β-Si3N4 (space group P63/m), interstitial Ta, charge 0, spin 1/2, about S6 symmetry, nucleus: Si with 4 N at 1.73 to 1.74 Å, 5.36 Å from the atom with the most spin, mean of 6 alike
functional: r2SCAN on HSE06 geometries
net spin within the atom's Voronoi cell: 0.000 electrons

Si, nearest-neighbor Au_Si–C_i pair, charge 0, spin 3/2, about Cs symmetry, nucleus: Si with 4 Si at 2.32 to 2.36 Å, 3.39 Å from the atom with the most spin, mean of 2 alike
functional: r2SCAN on HSE06 geometries
remark: a state with opposed spins is lower; the ground state is unsure
net spin within the atom's Voronoi cell: 0.075 electrons

zinc blende Si0.5Ge0.5, nearest-neighbor V_Ge–F_i pair, an ordered alloy, charge -2, spin 1/2, about Cs symmetry, nucleus: Si with 1 F at 1.62 Å and 3 Si at 2.33 to 2.34 Å, part of the defect, 4.12 Å from the atom with the most spin
functional: DD-PBE0 on HSE06 geometries
net spin within the atom's Voronoi cell: 0.002 electrons

sinoite (N2OSi2), Ti_Si defect, charge -2, spin 1, about C1 symmetry, nucleus: Si with 1 O at 1.64 Å and 3 N at 1.65 to 1.75 Å, 3.07 Å from the atom with the most spin
functional: PBEsol on HSE06 geometries
remark: this charge is never the stable one; the ground state is unsure
net spin within the atom's Voronoi cell: 0.015 electrons

antiferrodistortive O3SrTi, Cu_Ti defect, charge -1, spin 1, about C1 symmetry, nucleus: Ti with 6 O at 1.87 to 2.04 Å, 3.85 Å from the atom with the most spin, mean of 3 alike
functional: PBEsol on HSE06 geometries
remark: some of the distortion may be the host's own
net spin within the atom's Voronoi cell: 0.017 electrons

monoclinic HfO2 (space group P2_1/c, no. 14), nearest-neighbor N_i–N_i pair, charge +1, spin 1/2, about C1 symmetry, nucleus: Hf with 7 O at 2.08 to 2.30 Å and 1 N at 2.39 Å, 3.27 Å from the atom with the most spin
functional: PBEsol on HSE06 geometries
remark: this charge is never the stable one
net spin within the atom's Voronoi cell: 0.023 electrons

quartz (O2Si) (space group P3_221, no. 154), nearest-neighbor C_O–Cu_i pair, charge +1, spin 1, about C1 symmetry, nucleus: Si with 3 O at 1.60 to 1.68 Å and 1 C at 1.79 Å, 1.79 Å from the atom with the most spin
functional: PBEsol on HSE06 geometries
remark: the ground state is unsure
net spin within the atom's Voronoi cell: 0.033 electrons

4H-CSi, nearest-neighbor Ti_Si–V_Si pair, 4H polytype, charge -2, spin 1, on the hexagonal site of Si and the quasi-cubic site of Si, about Cs symmetry, nucleus: Si with 4 C at 1.84 to 1.90 Å, 3.7 Å from the atom with the most spin, mean of 2 alike
functional: PBEsol on HSE06 geometries
net spin within the atom's Voronoi cell: 0.013 electrons

diamond (C), C_i defect, charge -1, spin 1/2, about C2v symmetry, nucleus: C with 4 C at 1.49 to 1.56 Å, 2.21 Å from the atom with the most spin, mean of 4 alike
functional: r2SCAN on HSE06 geometries
net spin within the atom's Voronoi cell: 0.030 electrons

monoclinic ZrO2 (space group P21/c), F on O's site, charge 0, spin 1/2, on the O site with 3 Zr at a mean 2.09 Å, about C1 symmetry, nucleus: Zr with 7 O at 2.07 to 2.29 Å, 3.32 Å from the atom with the most spin
functional: r2SCAN on HSE06 geometries
net spin within the atom's Voronoi cell: 0.067 electrons

zircon-type O4SiZr, V_Zr defect, charge -3, spin 1/2, about Cs symmetry, nucleus: Si with 4 O at 1.58 to 1.66 Å, 3.24 Å from the atom with the most spin
functional: PBEsol on HSE06 geometries
remark: this charge is never the stable one; the state is in doubt
net spin within the atom's Voronoi cell: -0.002 electrons

alpha-Al2O3 (space group R-3c, no. 167), W_i defect, charge +1, spin 1/2, about Ci symmetry, nucleus: Al with 6 O at 1.83 to 1.98 Å, 3.69 Å from the atom with the most spin, mean of 2 alike
functional: r2SCAN on HSE06 geometries
net spin within the atom's Voronoi cell: 0.001 electrons